## silicon carbodiimide nitride (Aea2, No. 41), Mg at the C position
HSE06 results
remark: this charge state isn't settled
d_NN(Mg–N) at q = +4: 2.12 angstrom
magnesium displacement from the lattice site in the +4 charge state: 2.95 angstrom
d_NN(Mg–N) at q = +3: 2.11 angstrom
magnesium displacement from the lattice site in the +3 charge state: 2.85 angstrom
d_NN(Mg–N) at q = +2: 2.09 angstrom
magnesium displacement from the lattice site in the +2 charge state: 2.79 angstrom